Within r2SCAN+rVV10, the reaction Si-F + HBr → Si-Br + HF of one molecule with one Si-F bond in FSG dielectric (SiOF) with [F] = 7 at.% (Si36F8O68) (at one 1.57 Å bond picked as typical, with the attacked Si bonded to 1 F and 3 O, and the leaving F to 1 Si, in the product) (remark: the glass is a bond-switching model) is found to have a distance from the molecule-derived Br to the attacked Si site of 2.17 Å.